Calculated properties

crystal  symmetry  case  method  remark  result
β-Si3N4(0001) with 6.0 OH and 6.0 NH per nm²  -  etch step (*N)2(*NH)Si(OH) + H2O(g) → (*N)(*NH)Si(OH)2 + *NH (H2O breaking the Si-N back bond (to *N), with a neighbouring group of the surface as the proton's relay), 1.50 nm² cell  transition-state theory on HSE06-D3(BJ)//r2SCAN+rVV10 with a ωB97M-V cluster correction  r2SCAN+rVV10 missed its lab check on barriers; the saddle may be that of another motion; the surface is metastable, as it has a lower form  decadic logarithm of the barrier-crossing frequency per vacant site in s⁻¹ from the gas at 1 Torr and 25 °C -24.4; decadic logarithm of the barrier-crossing frequency per vacant site in s⁻¹ from the gas at 1 Torr and 250 °C -13.3; decadic logarithm of the barrier-crossing frequency per vacant site in s⁻¹ from the gas at 1 Torr and 600 °C -7.2; log base 10 of the per-second reaction rate constant of the adsorbed species at 25 °C -22.1; log base 10 of the per-second reaction rate constant of the adsorbed species at 250 °C -7.5; log base 10 of the per-second reaction rate constant of the adsorbed species at 600 °C 0.3
SiCl3N(CH3)2 on (010)-oriented NiSi with a mixed Ni/Si terminating layer (crystal axes chosen so that b < a < c)  -  -  r2SCAN+rVV10//rev-vdW-DF2  the same calculation in rev-vdW-DF2 missed its lab check  E_ad (negative = bound) -0.77 eV; formation energy, gas references CH4, NH3, SiH4, HCl and H2 -1.78 eV
In-Ga-Zn oxide (amorphous, 5:1:3 metal atomic ratio)  -  Zn atom (neighbours O at 1.87, 1.94, 2.05 and 2.14 Å; nearest metal Zn at 2.78 Å; 2.74 Å from the defect) at an O vacancy (charge +2; the missing O was bonded to 2 In and 2 Zn; nearest metals In at 2.3 Å, In at 2.5 Å, Zn at 2.5 Å, Zn at 2.7 Å and Zn at 2.8 Å)  LAK on r2SCAN geometries  such values missed their lab check; a learned potential made the glass; includes a lasting rearrangement of the glass; the sign means little, as η is near 1  zinc-67 quadrupolar coupling C_Q -31.8 MHz; EFG tensor asymmetry 0.94
bixbyite In2O3  Ia-3, no. 206  Te_O center, total spin moment of 0 μB in the +2 charge state and 1 μB in the +1 charge state  DD-r2SCAN  one charge is never the lowest (negative U)  (2+/+) level relative to the valence band maximum 2.74 eV; (2+/+) level's depth below the conduction band minimum 0.78 eV
Ge(111) with one F bonded to every outermost Ge atom  -  etch step (*Ge)3GeF + NH3(g) → (*Ge)3Ge(NH2) + HF(g) (NH3 replacing F), cell area 1.25 nm²  ωB97M-V//r2SCAN+rVV10  r2SCAN+rVV10 missed its lab check on barriers; the saddle may be that of another motion  ΔE‡ from an intermediate 0.57 eV; TS energy relative to separated reactants -0.21 eV; E_a,rev (from an intermediate) 0.19 eV; overall activation energy with desorption included, taken as the largest climb from any state to a later one 0.95 eV
gaseous SeEt2  -  name: diethylselenium  binary-encounter-Bethe (BEB) theory on G0W0 levels//ωB97X-D3(BJ)  not checked against measurements  electron kinetic energy at the ionisation cross-section peak (E_peak) 66 eV
ferroelectric orthorhombic HfO2  -  W_Hf center, charge -2, spin 1, about C1 symmetry, nucleus: Hf with 7 O at 2.06 to 2.21 Å, 3.45 Å from the atom with the most spin  r2SCAN on HSE06 geometries  this charge is never the stable one; the electron may be partly the host's own  integrated spin magnetization in the atom's Voronoi volume 0.004 electrons
the gas-phase abstraction Rh(EtCp)(chd) + Br → Rh(cyclo[C(CH2CH2)CHCHCHCH])(chd) + HBr  -  chd: 1,3-cyclohexadiene  ωB97X-D3(BJ)  -  molar reaction entropy Δ_rS at T = 298 K and p = 1 bar 31.4 J/(mol K); zero-point energy difference (products minus reactants) -23.7 kJ/mol
AlN(10-10) slab with a single H adsorbed on every top-layer N and a single NH2 on every top-layer Al  -  band of the antisymmetric Al-N stretch of NH bonded to three Al (one mode per cell) at the reacting site after the step N-H* + HfCl4 → N-HfCl3* + HCl, simulation cell of 0.9 nm²  r2SCAN+rVV10  noisy force constants; the product may have lower forms; less sure, as it couples to atoms that were held  ω_harm 703 cm⁻¹
amorphous In-Ga oxide (In:Ga = 3:1)  -  O atom (bonded to 2 In and 1 Ga; 3.58 Å from the defect) at an O vacancy holding one H (charge +1; as H on metal; the missing O was bonded to 4 In; nearest metals In at 1.9 Å, In at 2.3 Å, In at 2.6 Å, In at 2.8 Å and In at 3.3 Å)  DFT-r2SCAN  not checked against measurements; a learned potential made the glass; without the cell's charged background, about 0.2 eV higher per unit of positive charge; with the core hole its sign may differ  O 1s binding energy shift in the initial-state approximation, relative to the O mean in the pristine film -0.17 eV; initial-state contribution to the O 1s binding energy shift, referenced to the same atom with no defect present 0.14 eV
monolayer CuScP2Se6 in the CuInP2S6 structure  -  P up, relaxed from a polar starting geometry  HSE06 on r2SCAN+rVV10 geometries  not checked against measurements; another form is lower than the polar one  valence-band maximum (VBM) at K vs. vacuum above the slab -6.200 eV; E_C(K) − E_vac,top -3.777 eV
ZnO (P63mc) with P on 2.78% of the Zn sites (1.2×10²¹ cm⁻³)  -  periodic array of neutral dopants, at the undoped r2SCAN lattice, site symmetry m, no spin-orbit coupling  LAK on r2SCAN geometries  not checked against measurements; another form is close in energy, and other methods may prefer it  Fermi energy E_F above the conduction-band minimum (CBM) 0.953 eV
a shorted capacitor of tetragonal (P4mm) PbTiO3 (001) between Ru(0001) electrodes  -  11 cation planes thick, ending in TiO2, hcp Ru strained to fit the film, abrupt single-domain model  LDA on r2SCAN+rVV10 geometries  the same calculation in HSE06 missed its lab check; a band edge is near the Fermi level in r2SCAN+rVV10, so carriers may spill into the film; electrons in the film probably pin an interface's barrier  n-type SBH (polarization away from the interface) 0.13 eV; electron barrier Φ_e at the interface with positive bound polarization charge 0.01 eV; hole Schottky barrier height with polarization pointing away from the interface 1.50 eV; depth of the valence-band maximum below the electrode Fermi level (P toward the interface) 1.62 eV
Mo(110) surface with a 1/2 ML (2×1) oxygen overlayer in threefold sites  -  surface Mo atom (bonded to O and 10 Mo, and to N of the adsorbate; 0.9 Å below the adsorbate-free surface's top heavy atom) beside intact adsorbed Hf(NEtMe)4, θ = 0.55 nm⁻²  r2SCAN+rVV10  at best metastable, as a reacted form is lower  length of the Mo–O bond 2.07 Å; Mo-Mo bond length (min) 2.58 Å; longest Mo-Mo bond distance 3.36 Å; Mo–N bond length to the adsorbate 2.44 Å
Re on W's site in amorphous W50Si20N30  -  mean over sites  DFT-r2SCAN  not checked against measurements; a learned potential made the glass; sites were chosen for an easy hop of the host's atom  E_bind to an adjacent W vacancy (> 0 for attraction) -0.04 eV; energy barrier for hopping into an adjacent W vacancy 1.18 eV; difference in vacancy-mediated diffusion activation energy from W self-diffusion, taken as barrier difference less vacancy binding energy 0.01 eV
In-Ga-Zn oxide (amorphous, 2:3:1 metal atomic ratio)  -  O atom (bonded to 3 In; 3.77 Å from the defect) at interstitial H (charge +1; as a hydroxyl; nearest metals Ga at 2.4 Å, Ga at 2.5 Å, Ga at 2.6 Å, In at 2.8 Å and Zn at 2.8 Å)  DFT-r2SCAN  such values missed their lab check; a learned potential made the glass  ¹⁷O NMR quadrupolar coupling parameter C_Q 4.43 MHz; EFG tensor asymmetry 0.84